Relaxed structures from a DFT study of Zn on Al's site at the As core of the 30° Shockley partial in AlAs (F-43m)

They can include metastable forms and reference structures, such as a clean host or a free molecule. Learned potentials proposed many of the starting structures, and made any amorphous part.

The defect in the dipole's cell (Al287As288Zn, net moment 1 μB), relaxed in r2SCAN:
576
Lattice="21.4726 -19.6914 0.9582 20.3661 19.6914 -0.876 0 0 16.0645" pbc="T T T"
As 12.512 9.417 -0.379
Al 14.848 10.226 -0.259
Al 28.768 10.241 -0.311
As 17.213 6.137 -0.209
As 24.183 6.132 -0.173
Al 19.535 6.948 -0.173
Al 26.492 6.952 -0.227
As 19.512 9.407 -0.188
As 26.464 9.405 -0.232
Al 21.832 10.222 -0.181
As 14.876 12.694 -0.235
Al 17.21 13.507 -0.158
Al 24.149 13.499 -0.175
Al 24.248 3.677 -0.114
As 21.835 12.681 -0.146
As 17.275 15.97 -0.072
As 24.172 15.957 -0.098
Al 15.206 0.398 0.044
Al 22.063 0.399 0.032
Al 19.611 16.805 -0.046
As 12.982 -0.472 0.117
Al 26.906 -2.866 0.23
Al 13.023 -2.898 0.291
As 29.341 -6.954 0.384
As 31.69 -3.602 0.377
Al 10.746 -6.294 0.468
Al 31.669 -6.093 0.476
As 10.785 -3.891 0.477
As 8.403 -7.013 0.595
Al 6.107 -2.899 0.713
Al 34.046 -2.837 0.817
As 6.133 -0.43 0.866
Al 3.905 0.444 0.963
As 41.272 -0.422 1.057
Al 38.975 0.414 1.114
As 34.226 -0.383 1.202
As 4.236 2.887 1.206
Al 6.605 3.679 1.266
As 6.655 6.144 1.373
Al 34.56 3.765 1.471
As 34.588 6.207 1.509
Al 9.003 6.932 1.548
As 11.435 2.808 1.647
Al 11.346 10.258 1.607
As 32.249 3.029 1.651
As 13.703 6.132 1.702
Al 29.951 7.013 1.659
As 29.94 9.454 1.678
As 9.588 -0.617 1.766
Al 13.754 3.666 1.769
Al 27.711 3.691 1.836
As 20.705 6.132 1.843
As 27.66 6.148 1.774
Al 16.032 6.948 1.784
Al 23.019 6.948 1.835
As 16.02 9.412 1.762
As 22.992 9.405 1.823
Al 18.347 10.225 1.817
Al 25.305 10.221 1.785
As 25.3 12.675 1.816
As 18.453 2.86 1.887
As 25.415 2.859 1.899
Al 20.768 3.675 1.904
As 18.364 12.688 1.852
Al 20.688 13.508 1.871
Al 23.061 16.804 1.936
As 23.256 -0.423 2.042
As 30.102 -0.427 1.969
Al 11.794 0.384 2.031
Al 25.555 0.405 2.014
As 20.74 15.969 1.956
As 16.314 -0.416 2.101
Al 18.609 0.406 2.057
As 18.761 -16.816 2.2
Al 21.08 -15.985 2.164
As 21.146 -13.526 2.244
Al 21.139 -6.148 2.25
As 21.08 -3.692 2.18
Al 16.436 -2.87 2.212
Al 23.395 -2.877 2.185
Al 32.244 0.671 2.232
Al 16.534 -12.683 2.304
Al 23.472 -12.708 2.253
As 16.533 -10.232 2.33
As 23.493 -10.247 2.281
Al 18.848 -9.418 2.284
Al 25.822 -9.434 2.325
As 18.824 -6.963 2.266
As 25.813 -6.971 2.297
As 14.144 -3.716 2.312
As 28.1 -3.688 2.277
Al 30.426 -2.849 2.321
Al 14.185 -6.165 2.353
Al 28.141 -6.152 2.368
Al 9.57 -3.008 2.4
As 30.494 -10.278 2.468
Al 11.895 -9.445 2.465
As 11.882 -7.003 2.498
As 32.839 -6.95 2.514
Al 7.242 -6.203 2.615
Al 35.184 -6.167 2.722
As 7.257 -3.757 2.672
Al 7.505 0.406 2.742
As 35.241 -3.701 2.806
Al 37.598 -2.891 2.903
As 2.831 -0.423 2.978
Al 0.545 0.42 3.03
As 37.822 -0.434 3.105
Al 35.536 0.389 3.188
As 7.818 2.821 3.265
As 35.675 2.863 3.436
Al 33.435 7.005 3.539
Al 10.195 3.581 3.589
As 10.18 6.071 3.586
As 12.512 9.413 3.638
Al 31.125 3.838 3.68
As 31.103 6.263 3.665
Al 12.51 6.931 3.688
Al 28.78 10.248 3.702
As 14.939 2.851 3.823
As 28.878 2.868 3.835
As 17.208 6.13 3.808
As 24.19 6.136 3.841
Al 19.532 6.946 3.843
Al 26.498 6.963 3.787
As 19.514 9.407 3.827
As 26.471 9.417 3.783
Al 14.846 10.228 3.759
Al 21.834 10.226 3.835
As 14.868 12.697 3.785
Al 24.165 13.51 3.84
As 21.946 2.857 3.921
Al 17.268 3.669 3.877
Al 24.25 3.68 3.9
As 21.847 12.688 3.868
Al 17.203 13.506 3.862
As 24.219 15.974 3.914
Al 22.097 0.403 4.042
Al 28.972 0.397 3.992
As 17.259 15.969 3.955
Al 19.592 16.801 3.976
As 19.803 -0.42 4.057
As 26.685 -0.425 4.057
Al 15.079 0.401 4.07
As 22.221 -16.811 4.168
Al 17.614 -15.987 4.224
Al 24.556 -15.984 4.178
As 17.612 -3.697 4.214
As 24.576 -3.699 4.215
Al 19.915 -2.874 4.181
As 12.743 -0.431 4.185
As 17.672 -13.526 4.297
As 24.628 -13.523 4.265
Al 19.989 -12.703 4.26
Al 26.964 -12.713 4.328
As 20.003 -10.243 4.289
As 26.996 -10.245 4.346
Al 22.325 -9.427 4.286
As 15.358 -6.978 4.344
As 22.308 -6.968 4.266
Al 17.665 -6.151 4.278
Al 24.631 -6.157 4.291
Al 12.961 -2.882 4.3
Al 26.895 -2.874 4.252
As 13.071 -10.25 4.442
Al 15.379 -9.426 4.352
As 29.343 -6.95 4.4
As 31.703 -3.601 4.39
Al 29.331 -9.43 4.451
Al 10.693 -6.144 4.491
Al 31.673 -6.095 4.49
As 10.647 -3.66 4.506
As 8.397 -6.994 4.611
Al 6.179 -2.898 4.723
Al 34.077 -2.868 4.814
As 6.43 -0.432 4.824
Al 4.095 0.412 4.945
Al 32.253 0.672 4.963
As 41.21 -0.425 5.093
As 34.398 -0.44 5.212
Al 38.922 0.417 5.157
As 4.267 2.87 5.212
Al 6.621 3.672 5.27
As 6.664 6.139 5.377
Al 34.578 3.764 5.466
As 34.594 6.206 5.528
Al 9.008 6.928 5.559
Al 11.346 10.259 5.623
As 11.394 2.787 5.698
As 32.281 3.006 5.652
As 13.693 6.116 5.725
Al 29.947 7.021 5.692
As 29.938 9.461 5.7
Al 13.739 3.646 5.804
Al 27.704 3.696 5.828
As 27.657 6.152 5.789
Al 16.027 6.939 5.802
Al 23.021 6.947 5.849
As 16.017 9.405 5.776
As 22.991 9.404 5.839
Al 18.347 10.221 5.832
Al 25.305 10.217 5.801
As 25.295 12.67 5.837
As 18.461 2.86 5.903
As 25.41 2.86 5.914
Al 20.775 3.675 5.919
As 20.707 6.132 5.857
As 18.367 12.684 5.864
Al 20.691 13.507 5.883
Al 23.069 16.809 5.937
As 16.328 -0.423 6.05
As 30.262 -0.372 5.983
Al 18.622 0.406 6.037
As 20.747 15.969 5.962
As 23.242 -0.425 6.075
Al 25.534 0.405 6.051
As 18.748 -16.814 6.22
Al 21.07 -15.983 6.184
As 21.08 -3.694 6.204
Al 16.44 -2.877 6.208
Al 23.393 -2.879 6.206
As 21.141 -13.523 6.261
Al 16.538 -12.684 6.321
Al 23.466 -12.7 6.271
As 23.493 -10.239 6.298
Al 18.849 -9.419 6.304
Al 25.823 -9.427 6.343
As 18.824 -6.964 6.29
As 25.82 -6.962 6.314
Al 21.14 -6.15 6.27
As 14.144 -3.716 6.286
As 28.121 -3.67 6.289
Al 30.448 -2.813 6.328
Al 11.662 0.385 6.264
As 16.536 -10.233 6.353
Al 11.896 -9.449 6.45
As 11.885 -7.007 6.447
Al 14.189 -6.169 6.35
Al 28.149 -6.138 6.383
As 30.497 -10.281 6.48
As 32.837 -6.949 6.532
Al 7.239 -6.214 6.643
Al 9.543 -3.01 6.639
Al 35.179 -6.162 6.747
As 7.234 -3.77 6.726
As 35.226 -3.693 6.845
Al 37.581 -2.881 6.929
As 2.87 -0.416 6.922
Al 0.575 0.42 6.999
Al 7.371 0.437 6.965
As 37.753 -0.418 7.156
As 9.544 -0.605 7.259
Al 35.462 0.452 7.271
As 7.783 2.859 7.303
As 35.664 2.901 7.465
Al 10.176 3.601 7.639
As 10.173 6.085 7.605
Al 33.428 7.012 7.554
Al 31.114 3.763 7.674
As 31.115 6.21 7.673
Al 12.507 6.936 7.708
As 12.513 9.416 7.653
Al 28.769 10.241 7.721
As 14.965 2.856 7.841
As 28.852 2.89 7.843
As 17.215 6.14 7.825
Al 26.492 6.953 7.806
As 19.513 9.409 7.844
As 26.465 9.406 7.8
Al 14.849 10.226 7.774
As 14.876 12.694 7.797
Al 29.033 0.447 7.949
As 21.944 2.855 7.941
Al 17.281 3.682 7.892
Al 24.249 3.678 7.918
As 24.184 6.133 7.859
Al 19.538 6.95 7.859
Al 21.833 10.224 7.851
As 21.836 12.683 7.886
Al 17.211 13.507 7.874
Al 24.151 13.501 7.857
As 24.174 15.959 7.933
As 17.275 15.97 7.96
Al 19.611 16.805 7.987
As 12.995 -0.461 8.146
As 19.764 -0.417 8.078
As 26.739 -0.412 8.053
Al 15.24 0.411 8.068
Al 22.068 0.4 8.064
As 22.231 -16.811 8.175
Al 17.615 -15.982 8.248
Al 24.566 -15.986 8.183
As 17.593 -3.691 8.231
As 24.586 -3.692 8.231
Al 19.901 -2.872 8.197
As 17.674 -13.522 8.317
As 24.631 -13.525 8.272
Al 19.991 -12.701 8.279
Al 26.969 -12.722 8.339
As 20.007 -10.242 8.307
Al 22.328 -9.425 8.305
As 22.314 -6.966 8.284
Al 24.636 -6.152 8.308
Al 17.653 -6.147 8.295
Al 13.022 -2.921 8.315
Al 26.906 -2.866 8.262
As 26.997 -10.252 8.36
Al 15.368 -9.422 8.368
As 15.342 -6.969 8.361
As 29.34 -6.953 8.415
As 31.69 -3.602 8.409
As 13.05 -10.228 8.459
Al 29.33 -9.432 8.464
Al 10.748 -6.301 8.502
Al 31.669 -6.093 8.507
As 10.782 -3.892 8.511
As 8.404 -7.012 8.628
Al 6.11 -2.898 8.748
Al 34.046 -2.837 8.849
As 6.156 -0.427 8.892
Al 3.918 0.443 8.992
As 41.272 -0.422 9.091
Al 38.975 0.414 9.147
As 34.225 -0.383 9.235
As 4.24 2.887 9.237
Al 6.606 3.682 9.31
As 6.656 6.146 9.403
Al 34.56 3.765 9.504
As 34.588 6.207 9.542
Al 9.003 6.937 9.582
Al 11.347 10.26 9.639
As 11.438 2.812 9.695
As 32.249 3.029 9.683
As 13.705 6.136 9.738
Al 29.951 7.014 9.692
As 29.94 9.456 9.711
As 9.611 -0.609 9.791
Al 13.759 3.671 9.817
As 27.661 6.148 9.807
Al 16.034 6.95 9.82
As 16.021 9.414 9.795
Al 25.307 10.222 9.817
As 25.302 12.677 9.849
As 18.457 2.861 9.924
As 25.416 2.86 9.932
Al 20.77 3.676 9.937
Al 27.711 3.692 9.869
As 20.706 6.133 9.875
Al 23.021 6.949 9.867
As 22.993 9.406 9.856
Al 18.349 10.227 9.85
As 18.365 12.689 9.884
Al 20.689 13.509 9.904
As 30.102 -0.427 10.002
Al 25.555 0.405 10.047
As 20.742 15.97 9.988
Al 23.064 16.805 9.969
As 16.315 -0.414 10.129
As 23.256 -0.422 10.076
Al 11.817 0.391 10.098
Al 18.61 0.407 10.084
As 18.761 -16.816 10.233
Al 21.08 -15.985 10.197
As 21.08 -3.691 10.214
Al 16.436 -2.869 10.24
Al 23.395 -2.877 10.219
As 21.146 -13.526 10.277
Al 16.534 -12.683 10.337
Al 23.472 -12.708 10.286
As 23.493 -10.246 10.314
Al 18.848 -9.417 10.317
As 18.824 -6.962 10.301
As 25.813 -6.971 10.33
Al 21.14 -6.148 10.283
As 14.143 -3.712 10.34
As 28.1 -3.688 10.309
Al 32.243 0.672 10.264
As 16.534 -10.232 10.364
Al 25.822 -9.434 10.358
Al 14.184 -6.162 10.381
Al 28.141 -6.152 10.4
Al 9.575 -3.006 10.444
Al 30.426 -2.849 10.354
As 30.494 -10.274 10.496
Al 11.895 -9.441 10.499
As 11.881 -6.997 10.535
As 32.84 -6.948 10.545
Al 7.245 -6.201 10.65
As 7.26 -3.753 10.705
Al 35.184 -6.166 10.754
As 35.241 -3.701 10.838
Al 7.515 0.417 10.779
Al 37.598 -2.891 10.935
As 2.841 -0.423 11.007
As 37.821 -0.434 11.137
Al 0.552 0.42 11.06
Al 35.536 0.389 11.22
As 7.83 2.83 11.298
As 35.675 2.863 11.468
As 10.179 6.087 11.61
Al 33.434 7.007 11.571
Al 10.213 3.598 11.657
Al 31.125 3.838 11.713
As 31.103 6.264 11.697
Al 12.51 6.938 11.725
As 12.514 9.419 11.67
Al 28.781 10.252 11.735
As 17.21 6.133 11.842
Al 26.498 6.964 11.819
As 26.472 9.418 11.815
Al 14.847 10.231 11.792
As 14.87 12.7 11.817
As 14.94 2.853 11.862
As 28.878 2.868 11.867
Al 17.263 3.671 11.913
Al 24.249 3.68 11.933
As 24.19 6.137 11.874
Al 19.533 6.947 11.876
As 19.515 9.408 11.86
Al 21.835 10.227 11.867
As 21.847 12.689 11.9
Al 17.204 13.508 11.894
Al 24.166 13.512 11.873
As 24.221 15.975 11.947
Al 28.971 0.397 12.025
As 21.946 2.858 11.955
As 17.26 15.97 11.987
Al 19.594 16.802 12.007
As 19.796 -0.418 12.09
As 26.684 -0.425 12.09
Al 15.059 0.394 12.096
Al 22.092 0.403 12.074
As 22.223 -16.811 12.199
Al 24.558 -15.985 12.211
As 17.606 -3.693 12.247
As 24.575 -3.698 12.249
Al 19.91 -2.873 12.213
As 12.752 -0.415 12.219
Al 17.614 -15.986 12.257
As 17.672 -13.525 12.33
As 24.63 -13.524 12.297
Al 19.99 -12.702 12.293
As 20.003 -10.242 12.322
Al 22.325 -9.426 12.319
As 22.307 -6.967 12.3
Al 24.631 -6.157 12.324
Al 17.661 -6.146 12.31
Al 26.895 -2.874 12.285
Al 12.96 -2.844 12.323
Al 26.967 -12.714 12.363
As 26.997 -10.246 12.379
Al 15.378 -9.421 12.384
As 15.355 -6.972 12.376
As 29.343 -6.95 12.432
As 31.703 -3.601 12.423
As 13.071 -10.248 12.474
Al 29.332 -9.43 12.483
Al 10.691 -6.124 12.528
Al 31.674 -6.094 12.522
As 8.399 -6.99 12.644
As 10.648 -3.64 12.552
Al 6.181 -2.896 12.761
Al 34.077 -2.867 12.846
As 6.439 -0.432 12.857
Al 4.103 0.411 12.977
Al 32.253 0.672 12.996
As 41.213 -0.424 13.122
As 34.398 -0.439 13.244
Al 38.924 0.417 13.187
As 4.269 2.869 13.243
Al 6.625 3.665 13.307
As 6.668 6.135 13.409
Al 34.578 3.764 13.498
As 34.594 6.207 13.559
Al 9.011 6.931 13.592
As 11.386 2.786 13.708
As 32.281 3.006 13.684
Al 29.946 7.022 13.724
As 29.938 9.462 13.732
Al 11.347 10.261 13.655
Al 13.699 3.645 13.828
As 13.697 6.121 13.755
As 27.657 6.152 13.821
Al 16.025 6.943 13.835
As 16.02 9.409 13.809
Al 25.304 10.216 13.834
As 18.458 2.86 13.936
As 25.41 2.86 13.947
Al 27.704 3.696 13.861
As 20.706 6.132 13.89
Al 23.02 6.946 13.881
As 22.99 9.402 13.871
Al 18.348 10.223 13.865
As 18.368 12.686 13.897
As 25.293 12.668 13.87
Al 20.692 13.508 13.915
As 30.262 -0.372 14.016
Al 20.77 3.674 13.952
As 20.748 15.969 13.994
Al 23.07 16.809 13.97
As 16.316 -0.417 14.085
As 23.238 -0.425 14.107
Al 18.608 0.405 14.071
Al 25.531 0.405 14.083
Al 21.071 -15.983 14.216
As 21.077 -3.692 14.236
Al 16.427 -2.869 14.241
Al 23.39 -2.879 14.238
As 18.749 -16.814 14.252
As 21.142 -13.523 14.293
Al 23.467 -12.701 14.303
As 23.494 -10.24 14.33
Al 18.848 -9.416 14.336
As 18.822 -6.961 14.322
As 25.82 -6.963 14.346
Al 21.137 -6.148 14.302
As 14.133 -3.706 14.315
As 28.121 -3.671 14.322
Zn 11.656 0.397 14.297
Al 16.537 -12.681 14.353
As 16.534 -10.23 14.385
Al 25.824 -9.428 14.376
Al 14.184 -6.154 14.381
Al 28.15 -6.139 14.416
Al 30.448 -2.814 14.361
As 30.497 -10.278 14.512
Al 11.895 -9.444 14.481
As 11.883 -7.002 14.478
As 32.838 -6.947 14.564
Al 7.236 -6.214 14.676
Al 9.532 -2.971 14.691
Al 35.18 -6.161 14.779
As 7.234 -3.775 14.76
As 35.227 -3.692 14.877
Al 37.582 -2.88 14.961
As 2.869 -0.415 14.951
Al 0.575 0.42 15.029
Al 7.382 0.414 15.015
As 37.755 -0.417 15.187
As 9.551 -0.587 15.312
Al 35.462 0.452 15.303
As 7.781 2.848 15.336
As 35.665 2.901 15.496
Al 10.181 3.597 15.63
As 10.17 6.087 15.64
Al 33.428 7.013 15.585
Al 31.114 3.763 15.706
As 31.115 6.21 15.704
Al 12.504 6.936 15.734
As 14.953 2.849 15.861
As 28.852 2.889 15.875
Al 17.265 3.677 15.921
Al 29.032 0.447 15.98
As 21.942 2.855 15.973
As 19.758 -0.416 16.111
As 26.739 -0.413 16.084
As 22.231 -16.812 16.206
Al 24.566 -15.987 16.214
Al 19.895 -2.871 16.23
Al 17.615 -15.981 16.279
As 17.674 -13.522 16.348
As 24.633 -13.526 16.303
Al 19.991 -12.701 16.31
As 20.007 -10.242 16.338
Al 22.328 -9.425 16.336
As 22.313 -6.965 16.315
Al 24.636 -6.152 16.339
Al 17.649 -6.143 16.327
As 17.587 -3.688 16.262
As 24.585 -3.692 16.262
Al 26.972 -12.724 16.37
As 26.998 -10.253 16.392
Al 15.366 -9.417 16.399
As 15.338 -6.964 16.391
As 13.05 -10.228 16.489
Al 29.332 -9.434 16.498
